As measured, Pd (fcc, Fm-3m) has a mean surface energy of 2.1 J/m². Calculations on the fcc Pd(110) surface (Pd-terminated, with Pd beneath) with DFT-r2SCAN yield a surface energy σ of 1.80 J m⁻².